{"compound": "RaCeMn2O5", "space_group": "P4/mmm", "method": "r2SCAN+U", "color coordinate L*": 42, "a* coordinate in CIELAB color space": -2, "CIE 1976 b* coordinate": -5, "C*ab": 5}
{"compound": "HfPd5Al", "space_group": "P4/mmm", "method": "r2SCAN meta-GGA", "color coordinate L*": 81, "a* coordinate in CIELAB color space": -1, "CIE 1976 b* coordinate": -4, "C*ab": 4}
{"compound": "Te (tellurium)", "space_group": "Pnnm", "method": "r2SCAN+rVV10", "color coordinate L*": 85, "a* coordinate in CIELAB color space": 0.00, "CIE 1976 b* coordinate": -2, "C*ab": 2}
{"compound": "Y3MgPd8", "space_group": "R3m", "method": "r2SCAN meta-GGA", "color coordinate L*": 81, "a* coordinate in CIELAB color space": -3, "CIE 1976 b* coordinate": 4, "C*ab": 5}
{"compound": "La2AgSb", "space_group": "P4/mmm", "method": "r2SCAN+rVV10", "color coordinate L*": 71, "a* coordinate in CIELAB color space": 1, "CIE 1976 b* coordinate": 1, "C*ab": 1}
{"compound": "CaZnIn3", "space_group": "I4mm", "method": "r2SCAN meta-GGA", "color coordinate L*": 83, "a* coordinate in CIELAB color space": 1, "CIE 1976 b* coordinate": -7, "C*ab": 7}
{"compound": "Sc2Zn16Sn", "space_group": "R3m", "method": "r2SCAN meta-GGA", "color coordinate L*": 83, "a* coordinate in CIELAB color space": 0.00, "CIE 1976 b* coordinate": -5, "C*ab": 5}
{"compound": "Pd2InSb", "space_group": "P-6m2", "method": "r2SCAN meta-GGA", "color coordinate L*": 80, "a* coordinate in CIELAB color space": -2, "CIE 1976 b* coordinate": -1, "C*ab": 3}
{"compound": "Sc4IrZn2Al", "space_group": "R-3m", "method": "r2SCAN meta-GGA", "color coordinate L*": 77, "a* coordinate in CIELAB color space": -1, "CIE 1976 b* coordinate": 7, "C*ab": 7}
{"compound": "YCu4Si3", "space_group": "P4/mmm", "method": "r2SCAN meta-GGA", "color coordinate L*": 70, "a* coordinate in CIELAB color space": 7, "CIE 1976 b* coordinate": 4, "C*ab": 8}
{"compound": "Sc2WRu5Si2", "space_group": "P4/mbm", "method": "r2SCAN meta-GGA", "color coordinate L*": 79, "a* coordinate in CIELAB color space": 1, "CIE 1976 b* coordinate": 0.00, "C*ab": 2}
{"compound": "MnFe3Co4", "space_group": "Im-3m", "method": "r2SCAN meta-GGA", "color coordinate L*": 78, "a* coordinate in CIELAB color space": 3, "CIE 1976 b* coordinate": 0.00, "C*ab": 3}
{"compound": "Sr3Au8Bi", "space_group": "R3m", "method": "r2SCAN meta-GGA", "color coordinate L*": 81, "a* coordinate in CIELAB color space": 3, "CIE 1976 b* coordinate": 7, "C*ab": 7}
{"compound": "Mg3Zn2Al", "space_group": "Fd-3m", "method": "r2SCAN meta-GGA", "color coordinate L*": 92, "a* coordinate in CIELAB color space": 1, "CIE 1976 b* coordinate": -1, "C*ab": 1}
{"compound": "Pt2Mo-type VNi2", "space_group": "Immm", "method": "r2SCAN meta-GGA", "color coordinate L*": 84, "a* coordinate in CIELAB color space": -2, "CIE 1976 b* coordinate": -3, "C*ab": 4}
{"compound": "La2Rh4AlGe3", "space_group": "P-4m2", "method": "r2SCAN meta-GGA", "color coordinate L*": 75, "a* coordinate in CIELAB color space": -1, "CIE 1976 b* coordinate": 1, "C*ab": 1}